Computed values

vacuum-separated HfO₂ (011) slab containing 8 cation planes and constructed from the non-centrosymmetric orthorhombic structure (space group Pca2_1), polar axis c, with 1 × (Cl⁻ added on the positive face and H⁺ added on the negative face) per 37 Å² cell | r2SCAN+rVV10 (remark: not checked against measurements) | expansion (+) or contraction (−) of the 1–2 cation layer spacing relative to bulk (numbering starts at the face the polarization points toward): -21.5 % | expansion (+) or contraction (−) of the 2–3 cation layer spacing relative to bulk (numbering starts at the face the polarization points toward): 10.4 % | expansion (+) or contraction (−) of the 3–4 cation layer spacing relative to bulk (numbering starts at the face the polarization points toward): -3.1 % | expansion (+) or contraction (−) of the 4–5 cation layer spacing relative to bulk (numbering starts at the face the polarization points toward): 2.4 % | expansion (+) or contraction (−) of the 5–6 cation layer spacing relative to bulk (numbering starts at the face the polarization points toward): -2.2 % | expansion (+) or contraction (−) of the 6–7 cation layer spacing relative to bulk (numbering starts at the face the polarization points toward): 4.7 %